According to DFT-PBEsol, SnGa₂Ag₉ (P4/mmm, no. 123) (remark: doubtful) has a N(E) within ~0.4 eV of E_F of 0.335 states/eV per atom. At the DFT-PBEsol level, V_{Au}⁰ in AuPt₃Sr₂Si₄ (P-4m2, no. 115) (supercell of 40 atoms) shows a N(E) within ~0.4 eV of E_F of 0.442 states/eV per atom. According to hybrid DFT (HSE06), CoMn₃V₂Si₂ (R3m, no. 160) (remark: doubtful: the average over energy may be far from the value at the Fermi level itself, and can even change the other way) has a N(E) within ~0.4 eV of E_F of 0.017 states/eV per atom. At the AM05 level, Zr3CoRh2Cu3Si6 (F222) shows a N(E) within ~0.4 eV of E_F of 0.553 states/eV per atom. According to DFT (r2SCAN), VIn₂FCl₄ (P4/mmm, no. 123) has a N(E) within ~0.4 eV of E_F of 0.352 states/eV per atom, a spin polarisation in the vicinity of the Fermi level of 94.14 % and a maximum site-projected spin moment of 1.968 μB. At the hybrid DFT (HSE06) level, Hf_{Zr} in Zr₂Mg (C2/m, no. 12) (1/24 substitution) shows a N(E) within ~0.4 eV of E_F of 0.479 states/eV per atom. According to r2SCAN+D3(BJ), Nb_{Ta} in MoTaHf₂Si₂ (Pmc2₁, no. 26) (1/4 substitution) has a N(E) within ~0.4 eV of E_F of 0.272 states/eV per atom. According to DFT (r2SCAN), Au_{Sn}⁰ in Sn₂In₄Au₃ (P-3m1, no. 164) (supercell of 36 atoms) has a N(E) within ~0.4 eV of E_F of 0.347 states/eV per atom. According to DFT-PBEsol, In substituting for Al (site 1 of 3) in TiAl5 (C2/m) (1 in 30) has a N(E) within ~0.4 eV of E_F of 0.648 states/eV per atom. According to optB88-vdW, Ti substituting for Si in Hf5Si3 (P63/mcm) (1 in 12) has a N(E) within ~0.4 eV of E_F of 0.583 states/eV per atom. According to optB88-vdW, Pt₅CrAs (P4/mmm, no. 123) has a N(E) within ~0.4 eV of E_F of 0.761 states/eV per atom, a spin polarisation in the vicinity of the Fermi level of 66.57 % and a maximum site-projected spin moment of 2.966 μB. At the DFT (r2SCAN) level, Si_{Fe}⁰ in Fe₄ScSi₂ (P4₂/mnm, no. 136) (supercell of 28 atoms) (remark: doubtful) shows a N(E) within ~0.4 eV of E_F of 0.639 states/eV per atom, a spin polarisation in the vicinity of the Fermi level of -6.47 %, a net spin magnetisation per cell of 21.86 μB and a maximum site-projected spin moment of 2.034 μB. At the DFT (LDA) level, SnCd₂SiAs₄ (I-42m, no. 121) shows a N(E) within ~0.4 eV of E_F of 0.177 states/eV per atom. At the BEEF-vdW level, YCuSi (P-6m2) shows a N(E) within ~0.4 eV of E_F of 0.609 states/eV per atom. At the SG4 level, V_{La}⁰ (site 3 of 3) in La₈GeSe₇ (I4/mmm, no. 139) (supercell of 32 atoms) shows a N(E) within ~0.4 eV of E_F of 0.492 states/eV per atom. According to AM05, Pb_{Mg} (site 5 of 7) in AlZrMg₁₄ (Amm2, no. 38) (1/28 substitution) has a N(E) within ~0.4 eV of E_F of 0.476 states/eV per atom. At the MS-B86bl level, Ga_{Si} in PdPtSi (P4/nmm, no. 129) (1/8 substitution) shows a N(E) within ~0.4 eV of E_F of 0.142 states/eV per atom. According to hybrid DFT (HSE06), As_{Ir}⁰ in IrZrAs (P31m, no. 157) (supercell of 27 atoms) has a N(E) within ~0.4 eV of E_F of 0.338 states/eV per atom. According to hybrid DFT (HSE06), O_{N} in Pd₂Mo₃N (P4₁32, no. 213) (1/4 substitution) has a N(E) within ~0.4 eV of E_F of 0.357 states/eV per atom. According to HISS+SOC, CrB-type TaB has a N(E) within ~0.4 eV of E_F of 0.158 states/eV per atom. At the DFT (r2SCAN) level, Sn substituting for Co in Ta2Co (I4/mcm) (1 in 8) shows a N(E) within ~0.4 eV of E_F of 0.879 states/eV per atom. At the DFT (LDA) level, Ti3PtO (I4/mcm) shows a N(E) within ~0.4 eV of E_F of 0.976 states/eV per atom. At the r2SCAN-L level, ζ′-GaAg₂ shows a N(E) within ~0.4 eV of E_F of 0.324 states/eV per atom. At the DFT (r2SCAN) level, a neutral Ta-on-Pt antisite (next to 8 Pt and 4 V) in TaVPt6 (P4/mmm) (32-atom cell) (remark: doubtful) shows a N(E) within ~0.4 eV of E_F of 0.661 states/eV per atom, a spin polarisation in the vicinity of the Fermi level of 46.21 % and a net spin magnetisation per cell of 9.878 μB.